Simulation summary

- α-cristobalite SiO2(101) with 4.9 F per nm², band of the Si-F stretch of F bonded to Si (mixed with the motion of the slab's own bonds; 8 modes per cell), 1.6 nm² cell: r²SCAN+rVV10 (remark: such values missed their lab check in r2SCAN+rVV10) min. harmonic freq. in the band 949 cm^-1, harmonic vibrational frequency of the band's highest mode 991 cm^-1, harmonic frequency (E ⊥ surface) 990 cm^-1, IR frequency in the harmonic approximation, with the E-field along the surface 953 cm^-1
- (2×1)-reconstructed Si(100) surface with each dimer atom capped by a single H, band of the rock of CH3 bonded to Al (the 2nd highest in wavenumber of 3 such; 2 modes per cell) at the reacting site after the step Si-H* + AlMe3 → Si-AlMe2* + CH4, cell area 1.2 nm²: r²SCAN+rVV10 (remark: the product may have lower forms) min. harmonic freq. in the band 610 cm^-1, harmonic vibrational frequency of the band's highest mode 640 cm^-1